bare monoclinic HfO2(001), ordered monolayer of the thiol C2H6S (R-SH → RS* + H*, R = ethyl, H* on a surface anion), 2.53 molecules per nm², 2 per cell | rev-vdW-DF2 (remark: this kind of calculation missed its lab check) | monolayer height, measured from the uncoated surface's highest atom to the molecules' highest atom with H omitted 2.9 angstrom
amorphous SiO2 with 4.1 OH per nm², reaction O-H* + Ru(tmm)(CO)3 → O-Ru(CO)3(tmm·H)* (Ru(tmm)(CO)3 = tricarbonyl(trimethylenemethane)ruthenium) at a full inhibitor layer of butanoic acid (bound by nPrCOOH + OH* → C4H7O2* + H2O; 3.4 per nm²), 1.45 nm² cell | rev-vdW-DF2//r²SCAN+rVV10 (remark: not checked against measurements; one patch of a glass that a learned potential made; the slab has a lower form) | energy of the adsorbed products relative to the separated reactants 0.97 eV
amorphous InGaZnO4 quenched at 3 K/ps, In atom (neighbours O at 2.05, 2.09, 2.18, 2.24 and 2.25 Å; nearest metal In at 3.13 Å; 2.4 Å from the defect) at an O vacancy (charge +1; the missing O was bonded to 2 In and 1 Ga; nearest metals Ga at 1.7 Å, In at 1.9 Å, In at 2.4 Å, Zn at 3.2 Å and Zn at 3.3 Å) | r2SCAN meta-GGA (remark: not checked against measurements; a learned potential made the glass; this method's Ga and In couplings were 30 to 70% too small in two measured radicals; the isotropic part lacks core polarization; this form is never the stable one in HSE06) | a_iso(¹¹⁵In) -20.8 MHz | ¹¹⁵In hyperfine interaction along the principal axis of weakest coupling -18.9 MHz | ¹¹⁵In hyperfine coupling tensor principal component (intermediate in magnitude) -21.3 MHz | ¹¹⁵In hyperfine coupling tensor principal component (largest in magnitude) -22.0 MHz
the reaction Mo(acac)* → Mo(CH3C(O)CHC(CH2)O)* + H* on Mo(321), acac: acetylacetonate | harmonic transition-state theory on rev-vdW-DF2 (remark: this method missed its lab check on barriers) | log10(kf/s⁻¹) at 200 °C 8.5 | log10(kf/s⁻¹) at 300 °C 9.2 | log10(kf/s⁻¹) at 400 °C 9.7 | log₁₀(k_−1/s⁻¹), reverse step, per site with θ = 1 for each reacting adsorbate, T = 300 °C 2.4
bare Ru(0001), Hf atom (bonded to 10 C and 2 Cl, and to Ru of the surface) of intact adsorbed HfCp2Cl2, coverage 0.99 per nm² | RPBE ΔSCF on r²SCAN+rVV10 geometries (remark: not checked against measurements; at best metastable, as a reacted form is lower; less sure for a transition metal in a compound) | core-level Hf 4f7/2 binding-energy shift (relative to Hf bonded to 2 Cl and 10 C in gaseous HfCp2Cl2, after adding the adsorbate-free surface's work function) -0.99 eV
β-Si3N4(0001) surface with 6.0 NH2 and 6.0 NH groups per nm², O atom (bonded to C and Hf; accepting an H bond from N; one of 4 alike) of intact adsorbed Hf(OiPr)4, areal coverage of 0.67 per square nanometer | HSE06 ΔSCF on r²SCAN+rVV10 geometries (remark: its lab check passed, but had no case like this) | O 1s BE (vs. E_vac of the adsorbate-free surface, one-point calibration to experiment) 534.90 eV
clean Si(001)-(2×1) under +1.5% biaxial strain, reaction Si2H6(g) → Si2H5* + H* (dissociative adsorption) at the two atoms of one dimer (bare Si and bare Si), 2.44 nm² supercell | transition-state theory on r²SCAN+rVV10 (remark: this method missed its lab check on barriers) | common logarithm of the rate constant in s⁻¹ for the adsorbed reactant to cross the barrier at 800 °C 11.0 | common logarithm of the rate constant in s⁻¹ for the adsorbed reactant to cross the barrier at 1000 °C 11.1